Ba2Pb2NiFe2O8 in I4/mmm, no. 139; r²SCAN+U+rVV10; mean atomic volume: 15.3 Å3/atom
AlSnF7 in Imma, no. 74; r²SCAN; mean atomic volume: 14.2 Å3/atom